Calculated properties

Ge (110)/Ag2SO4 (011) stack by r²SCAN+rVV10 -> work of separation 1.15 J m-2, shortest interatomic distance across the interface 1.95 Å, interface dipole potential step ΔV 0.420 eV